First-principles data

Formula, Symmetry, Functional, Density ρ [g/cm³], Decomposition energy (negative if stable) [meV per atom], E_coh per atom [eV/atom]
hexagonal InAlS3, "P61, no. 169", DFT-r2SCAN, 3.32, -11, 3.99